Q: What does LDA give for TiCu$_2$Li$_2$S$_4$ (I-42m)?
A: The harmonic mean of the directional hole effective masses is 0.875 mₑ.

Task: estimate the GGA-PBEsol result for BiCdRbCl$_6$ (P312) (remark: doubtful).
Answer: harmonic mean of the directional hole effective masses 8.678 mₑ